Calculated properties

| formula | space group | system | method | remark | result |
|---|---|---|---|---|---|
| PbSn2ZnTe4 | #25 | - | r²SCAN | - | lattice parameter along the a axis 4.413 angstrom; b-axis lattice constant 6.322 angstrom; c lattice constant 9.172 angstrom; calculated density 6.622 g/cm3; average nearest-neighbor distance 2.959 angstrom |
| Sc6Zn4CdSi | #65 | - | BEEF-vdW | doubtful: it includes the strain energy of another functional's geometry | formation energy from the elements -0.39 eV atom⁻¹ |
| W2N3 | #194 | - | HISS+SOC | - | near-Fermi-level density of states (DOS, window half-width ≈ 0.2 eV) 0.269 states/eV per atom |
| Hf2RuPdP2 | P-4m2 | - | LDA | - | formation energy from the elements -0.83 eV atom⁻¹ |
| Ti3Si | #225 | - | MACE-MPA-0 (machine-learned potential) | - | formation energy from the elements -0.34 eV atom⁻¹ |
| SOBr2 | P21/m | - | PBEsol+D3 | doubtful | directional harmonic mean hole mass ⟨1/m_h*⟩⁻¹ 1.869 mₑ |
| Sr2Ti2SnO8 | #12 | in the Ca2Ti2SnO8 lattice | HSE06 | - | calculated bandgap energy 4.65 eV |
| LiCuBi2O2S2 | #115 | - | GW (G0W0@r2SCAN) | - | absorption edge at α = 10 μm⁻¹ 2.673 eV; reflectance at 589 nm 28.21 %; n at 589 nm 3.252; optical extinction coefficient at a wavelength of 589 nm 0.199; n at 193 nm 2.481; optical extinction coefficient at a wavelength of 193 nm 2.069 |
| FeZr2Ga2 | #127 | in the FeTi2Ga2 lattice | r²SCAN | - | net magnetization 0.25 μB/atom |
| Ag2GeSiTe4 | #5 | - | PBEsol | - | volume 31.1 A^3/atom |
| Sr2CoTaO6 | #225 | - | PBEsol | - | formation energy from the elements -2.64 eV atom⁻¹ |
| Mo3NbC2N2 | #166 | - | optPBE-vdW | - | formation energy from the elements -0.25 eV atom⁻¹ |
| RhGa2 | #225 | - | r²SCAN | - | formation energy from the elements -0.48 eV atom⁻¹ |
| Pb3Cd2S5 | #139 | - | HSE06 | - | calculated minimum direct band gap 1.212 eV |
| HgSbAs | P3m1 | - | PBEsol+D3(BJ) | doubtful: it includes the strain energy of another functional's geometry | E − E(R3m) -73.17 meV per atom |
| Fe4PtPd | F-43m | +2% uniaxial strain along [001] | r2SCAN+rVV10 | - | net magnetization 1.99 μB/atom |